With r2SCAN, we obtain for an O atom (bonded to 3 In and 1 Zn; 3.98 Å from the defect) at interstitial H (charge +1; as a hydroxyl; nearest metals Ga at 2.4 Å, In at 2.5 Å, Ga at 2.5 Å, Ga at 2.8 Å and Ga at 3.0 Å) in amorphous multicomponent oxide with In, Ga and Zn cations in a mole ratio of 2:3:1 (remark: not checked against measurements; a learned potential made the glass; includes a lasting rearrangement of the glass; without the cell's charged background, about 0.2 eV higher per unit of positive charge; with the core hole its sign may differ) an initial-state O 1s binding-energy shift (relative to its element's mean in the defect-free film) of 0.00 eV and an initial-state O 1s binding-energy shift (relative to the same atom without the defect) of 0.00 eV. Calculations on an In atom (bonded to 4 O; to 6 O without the defect; 2.23 Å from the defect) at an O vacancy holding one H (charge -1; as H on metal; the missing O was bonded to 4 In; nearest metals In at 1.5 Å, In at 2.1 Å, In at 2.2 Å, In at 2.5 Å and Zn at 3.7 Å) in amorphous multicomponent oxide with In, Ga and Zn cations in a mole ratio of 5:1:6 with r2SCAN (remark: not checked against measurements; a learned potential made the glass; it may ionize in a larger cell; metals trap two of the electrons, and in HSE06 such forms are almost never as stable as charge +1; without the cell's charged background, about 0.2 eV higher per unit of positive charge; with the core hole its sign may differ) yield an initial-state In 1s binding-energy shift (relative to its element's mean in the defect-free film) of 0.23 eV and an initial-state In 1s binding-energy shift (relative to the same atom without the defect) of 0.17 eV. Calculations on an excess fluorine atom in a-Ta36Si14N50 (in one cell, at the highest saddle of the easiest endless path, with nearby atoms Si 2.05, Ta 2.23, Ta 2.23, N 2.27, Ta 2.57 Å away, without zero-point energy) with RPBE on rescaled r2SCAN geometries (remark: not checked against measurements; a cell of the glass isn't fully settled; the settled glass's own saddles weren't calculated, which makes the barrier unsure; for H in metallic glasses such barriers are mostly above the measured ones; a learned potential made the glass) yield an activation energy of permeation (per atom, from F2 gas) of -0.83 eV. With r2SCAN ΔSCF on r2SCAN+rVV10 geometries, we obtain for a C atom (in C8H25N4Ti, which has no bond to the surface; bonded to 3 H and N; one of 8 alike) of reacted Ti(NMe2)4 (turned into C8H25N4Ti (with H from the slab, with no bond to the surface)) on H/Ru(0001) (1 ML, fcc hollow) (coverage 0.99 per nm²) (remark: not checked against measurements; other products may be lower; the hole is probably overscreened in this small cell; a charge-transfer final state, so the main line may lie higher) a core-level C 1s binding-energy shift (relative to C bonded to 3 H and N in gaseous Ti(NMe2)4, a mean over 8 such atoms, after adding the adsorbate-free surface's work function) of 1.03 eV and a final-state (screening) part of the C 1s shift (relative to C bonded to 3 H and N in gaseous Ti(NMe2)4, a mean over 8 such atoms, after adding the adsorbate-free surface's work function) of -1.54 eV. With r2SCAN + harmonic transition-state theory, we obtain for He hopping between interstitial positions in nickel monoaluminide (NiAl) [Pm-3m] (under 1 bar of He, as if the solution stayed dilute and no compound formed) (remark: not checked against measurements; rough, as the barrier is comparable to kT) a log10 of the permeability in atoms/(m s) (100 °C) of -52.0, a log10 of the permeability in atoms/(m s) (400 °C) of -21.4 and a log10 of the permeability in atoms/(m s) (800 °C) of -7.2. Calculations on the intermediate in the aqueous oxidation of the Si-Si bond of SiH-Si at a corner of a ten-atom cage cut from silicon and capped with H, as on a (111) face (a cluster model of silicon) by H2O2 with NH3 (3 further explicit waters, etchant at 1 mol/L, its parts already together, multistep oxidation; at this point: with the bond whole) with ωB97M-V/SMD//B3LYP-D4 yield a Si-Si Wiberg bond order (bond to the leaving group) of 0.92, an intrinsic atomic orbital charge on the central Si of -0.01 e and an intrinsic atomic orbital charge on the leaving Si of 0.50 e. Calculations on the aqueous cleavage of the Ti-N bond of Ti(OH)3-NHTi(OH)3 (a cluster model of the oxidised surface of a nitride of Ti) by HF2⁻ (3 further explicit waters, etchant at 1 mol/L, a path on which the metal first binds the new group) with r2SCAN-D4/SMD//B3LYP-D4 (remark: this method missed its lab check; the metal has fewer neighbors than in many solids, so may react far more easily than its film; the metal may hold too few waters; ωB97M-V's barriers on metals are below measured ones; forms with a further bridge, which can be much lower, were left out) yield a Gibbs energy barrier at 25 °C (largest rise from the reactants or any minimum reached first) of 9.4 kJ/mol and a log10 of the Eyring rate per bond in s⁻¹ (25 °C, 1 mol/L of etchant) of 11.1. With r2SCAN+rVV10//rev-vdW-DF2, we obtain for Ir(cyclo[C(CH2)CHCHCHCH]) adsorbed on Ir(100) (remark: the same calculation in rev-vdW-DF2 missed its lab check; an adsorbate's ring lies on the surface, and has nearly left its metal) a formation energy (against Ir(s), CH4(g) and H2(g)) of 4.82 eV. Calculations on an In atom (bonded to 4 O at 2.07 to 2.31 Å and 1 S at 2.46 Å; bonded to the added S; 1.2 Å into the amorphous InGaZnO4 from the interface) at an O vacancy with added S (charge 0; 0.3 Å into the amorphous Al2O3 from the interface) in a stack of Al2O3 on InGaZnO4 (both amorphous) with PBEsol ΔSCF on HSE06 geometries (remark: atoms' shifts narrowly missed their lab check; one small model of the interface; includes a wider rearrangement of the stack) yield a core-level In 3d binding-energy shift (relative to the same atom without the defect) of -0.15 eV, an initial-state part of the In 3d shift (relative to the same atom without the defect) of 0.02 eV and a final-state (screening) part of the In 3d shift (relative to the same atom without the defect) of -0.17 eV. With RPBE on rescaled r2SCAN geometries, we obtain for interstitial N in W2C [P-31m] (most stable site, N taken from NH3 with release of H2) (remark: not checked against measurements; the lowest interstitial has a host atom off its site, which may take a high barrier to reach; in the undisturbed crystal it would dissolve less, bind to vacancies more strongly and perhaps move faster) a solution energy (without zero-point energy) of 2.25 eV and a solution energy (with zero-point energy from r2SCAN) of 1.84 eV. Calculations on O vacancy in the vicinity of the a-SiO2/a-ZrO2 interface (1.3 Å into the amorphous ZrO2 from interface 2, at a site bonded to 3 Zr, Fermi level at the VBM of amorphous ZrO2, against O2 molecules) with HSE06 (remark: one site in one model; not checked against measurements) yield a formation energy (charge +1) of 1.60 eV and a formation energy (charge 0) of 5.40 eV. Calculations on the V_O-Li_Ga complex in beta-gallia [C2/m] (charge +1, spin 1/2, on the Ga site with 4 O at a mean 1.84 Å and the O site with 3 Ga at a mean 1.91 Å, about C1 symmetry, nucleus: O with 3 Ga at 1.86 to 2.01 Å, 2.53 Å from the atom with the most spin) with r2SCAN on HSE06 geometries (remark: in a test radical the isotropic part was over 25% off the all-electron value) yield an isotropic ¹⁷O hyperfine coupling a of -38.0 MHz and an axial ¹⁷O hyperfine coupling b (A∥ = a + 2b) of -28.2 MHz. With rev-vdW-DF2//r2SCAN+rVV10, we obtain for the reaction O-H* + SiH3(NiPr2) → O-SiH3* + HNiPr2 (first ligand exchange) on α-quartz SiO2(0001) with 9.7 geminal silanols per nm² (1.44 nm² cell) (remark: not checked against measurements) an adsorption energy before reaction (negative if bound) of -0.61 eV, a reaction energy (from the separated reactants to the separated products) of -0.54 eV, a reaction energy (from the separated reactants to the adsorbed products, before desorption) of -0.77 eV and a desorption energy of the gaseous product of 0.23 eV. With r2SCAN, we obtain for an In atom (bonded to 5 O at 2.06 to 2.33 Å) in amorphous multicomponent oxide with In, Ga and Zn cations in a mole ratio of 3:1:1 (defect-free, quenched sample 5) (remark: such values missed their lab check, which had only other elements; a learned potential made the glass) a quadrupole coupling C_Q of ¹¹⁵In of -197 MHz and a field-gradient asymmetry η of 0.42. With r2SCAN+rVV10, we obtain for wz-Al0.75Sc0.25N:Zn,Zr with 2.08% Zn and 2.08% Zr as percentages of all cation sites (stress-free, one quasi-random Al34Sc12ZrZnN48 cell, uniform polarization reversal through the layered hexagonal structure) (remark: this method missed its lab check; real films switch at far lower fields) an intrinsic coercive field from the path's steepest slope (forward) of 16.7 MV/cm and an intrinsic coercive field from the path's steepest slope (backward) of 15.7 MV/cm. Calculations on a bilayer of H-WSeTe (Se-W-Te from the bottom) on H-WSeTe (Te-W-Se from the bottom) in AbA BcB stacking (sites lettered from the bottom, anions in capitals) with rev-vdW-DF2 with spin-orbit coupling (remark: not checked against measurements) yield a splitting of the top two valence bands at K of 76 meV and a mean electrostatic potential at the upper layer's atoms minus the lower's of -70.8 mV.